When the reaction 3 Mo(CO)6(g) + 2 SiH2I2(g) → Mo3Si(s) + SiI4(g) + 18 CO(g) + 2 H2(g) is calculated with rev-vdW-DF2 (remark: this method missed its lab check, putting depositions too far uphill), the electronic reaction energy is 13.80 eV, the reaction free energy with each gas at 1 bar (200 °C) is 2.19 eV, the reaction free energy with each gas at 1 bar (300 °C) is -0.01 eV and the reaction free energy with each gas at 1 bar (400 °C) is -2.18 eV.
We ran RPBE//rev-vdW-DF2 on the reaction Ta(CH3O)5(g) + 2 SiH4(g) → TaSi2(s) + 5 CO(g) + 23/2 H2(g) (remark: this method missed its lab check, putting depositions too far uphill) and found that its electronic reaction energy is 8.99 eV, its reaction free energy with each gas at 1 bar (200 °C) is -1.05 eV, its reaction free energy with each gas at 1 bar (300 °C) is -2.73 eV and its reaction free energy with each gas at 1 bar (400 °C) is -4.43 eV.
When the reaction Rh(EtCp)(chd)(g) + 39/2 O3(g) → Rh(s) + C6H6(g) + 7 CO2(g) + 39/2 O2(g) + 11/2 H2O(g) (chd: 1,3-cyclohexadiene) is calculated with rev-vdW-DF2 (remark: this method missed its lab check, putting depositions too far uphill), the electronic reaction energy is -66.36 eV, the reaction free energy with each gas at 1 bar (200 °C) is -74.77 eV, the reaction free energy with each gas at 1 bar (300 °C) is -76.59 eV and the reaction free energy with each gas at 1 bar (400 °C) is -78.36 eV.
We ran optB88-vdW//rev-vdW-DF2 on the reaction Ru(cod)(CO)3(g) + 8 O2(g) → Ru(s) + 8 CO2(g) + 3 CO(g) + 6 H2(g) (cod: 1,5-cyclooctadiene) (remark: this method missed its lab check, putting depositions too far uphill) and found that its electronic reaction energy is -28.83 eV, its reaction free energy with each gas at 1 bar (200 °C) is -34.80 eV, its reaction free energy with each gas at 1 bar (300 °C) is -35.82 eV and its reaction free energy with each gas at 1 bar (400 °C) is -36.85 eV.
We ran RPBE//rev-vdW-DF2 on the reaction TiCl4(gas) + 2 Si2H6(gas) ⟶ TiSi2(solid) + 2 SiCl2(gas) + 6 H2(gas) (remark: this method missed its lab check, putting depositions too far uphill) and found that its electronic reaction energy is 2.70 eV, its reaction free energy with each gas at 1 bar (200 °C) is -0.29 eV, its reaction free energy with each gas at 1 bar (300 °C) is -0.85 eV and its reaction free energy with each gas at 1 bar (400 °C) is -1.41 eV.
We ran RPBE//rev-vdW-DF2 on the reaction 3 Ir(acac)(CO)2(g) + 5/2 Si2H6(g) → Ir3Si5(s) + 3 CH3C(O)CHCCH2(g) + 3/2 CO2(g) + 9/2 CO(g) + 15/2 H2(g) + 3/2 H2O(g) (acac: acetylacetonate) (remark: this method missed its lab check, putting depositions too far uphill) and found that its electronic reaction energy is 2.29 eV, its reaction free energy with each gas at 1 bar (200 °C) is -6.42 eV, its reaction free energy with each gas at 1 bar (300 °C) is -8.05 eV and its reaction free energy with each gas at 1 bar (400 °C) is -9.67 eV.
When the reaction 5 CoSi(s) + Co(acac)2(g) → 3 Co2Si(s) + 2 SiO2(s) + 13/2 C(s) + 7/2 CH4(g) (acac: acetylacetonate) is calculated with r2SCAN+rVV10//rev-vdW-DF2 (remark: this method missed its lab check, putting depositions too far uphill), the electronic reaction energy is -11.28 eV, the reaction free energy with each gas at 1 bar (200 °C) is -12.47 eV, the reaction free energy with each gas at 1 bar (300 °C) is -12.67 eV and the reaction free energy with each gas at 1 bar (400 °C) is -12.86 eV.
We ran optB88-vdW//rev-vdW-DF2 on the reaction 3 Al(CH3)3(g) + TiI4(g) → Al3Ti(s) + 5/2 C2H6(g) + 4 CH3I(g) (remark: this method missed its lab check, putting depositions too far uphill) and found that its electronic reaction energy is 1.97 eV, its reaction free energy with each gas at 1 bar (200 °C) is 1.65 eV, its reaction free energy with each gas at 1 bar (300 °C) is 1.55 eV and its reaction free energy with each gas at 1 bar (400 °C) is 1.45 eV.
We ran r2SCAN+rVV10//rev-vdW-DF2 on the reaction MoO2I2(g) + 3 H2(g) → Mo(s) + 2 H2O(g) + 2 HI(g) (remark: this method missed its lab check, putting depositions too far uphill) and found that its electronic reaction energy is 0.41 eV, its reaction free energy with each gas at 1 bar (200 °C) is 0.57 eV, its reaction free energy with each gas at 1 bar (300 °C) is 0.54 eV and its reaction free energy with each gas at 1 bar (400 °C) is 0.51 eV.
We ran optB88-vdW//rev-vdW-DF2 on the reaction 2 Ni(acac)2(g) + SiCl4(g) + 16 H2(g) → Ni2Si(s) + 10 C2H4(g) + 4 HCl(g) + 8 H2O(g) (acac: acetylacetonate) (remark: this method missed its lab check, putting depositions too far uphill) and found that its electronic reaction energy is 3.26 eV, its reaction free energy with each gas at 1 bar (200 °C) is 0.62 eV, its reaction free energy with each gas at 1 bar (300 °C) is -0.27 eV and its reaction free energy with each gas at 1 bar (400 °C) is -1.11 eV.
We ran r2SCAN+rVV10//rev-vdW-DF2 on the reaction Ir(MeCp)(cod)(g) + 9/2 CH3OH(g) → Ir(s) + 7 C2H4(g) + 9/2 HCHO(g) (cod: 1,5-cyclooctadiene) (remark: this method missed its lab check, putting depositions too far uphill) and found that its electronic reaction energy is 7.71 eV, its reaction free energy with each gas at 1 bar (200 °C) is 1.97 eV, its reaction free energy with each gas at 1 bar (300 °C) is 0.95 eV and its reaction free energy with each gas at 1 bar (400 °C) is -0.06 eV.
When the reaction Ni(tmeda)Cl2(g) + 5/2 SiH3N(CH3)2(g) → NiSi2(s) + tmeda(g) + 1/2 SiCl4(g) + 5/2 CH3NCH2(g) + 5 H2(g) (tmeda: tetramethylethylenediamine) is calculated with optB88-vdW//rev-vdW-DF2 (remark: this method missed its lab check, putting depositions too far uphill), the electronic reaction energy is 1.77 eV, the reaction free energy with each gas at 1 bar (200 °C) is -2.25 eV, the reaction free energy with each gas at 1 bar (300 °C) is -2.94 eV and the reaction free energy with each gas at 1 bar (400 °C) is -3.64 eV.